Calculated properties

TaWMo4Al2 (R-3m), (11-20) surface, thickness t = 4.4 Å; DFT (PBEsol); workfunction: 4.52 eV